Computed values

Compound  Symmetry  Method  V/N [Å3/atom]
SrSc2O4  #63  PBEsol  12.4
Ba3O  #67  PBEsol  51.3